Calculated properties

Y-Co-Mg compound YCo2Mg3 [P6/mmm] by PBEsol => net magnetic moment μ 0.23 μ_B/atom